Formula & Symmetry & Case & Method & Result \\
\hline
α-Al$_{2}$O$_{3}$ & R$\bar{3}$c, rhombohedral & calcium–hafnium complex ($\mathrm{Ca_{Al}}$–$\mathrm{Hf_{Al}}$), charge state +1, total spin 1/2, approximate point group C1 & HSE06 & total aluminum spin population -0.02 electrons; total calcium spin population 0.02 electrons; total hafnium spin population 0.00 electrons; total oxygen spin population 1.00 electrons \\
wurtzite AlN & P6$_{3}$mc, hexagonal & silicon–zirconium complex ($\mathrm{Si_{Al}}$–$\mathrm{Zr_{Al}}$), 0 charge state, S = 1, near-C1 symmetry & r²SCAN on HSE06 geometries & total aluminum spin population 0.43 electrons; total nitrogen spin population 0.51 electrons; total silicon spin population 0.03 electrons; total zirconium spin population 1.04 electrons \\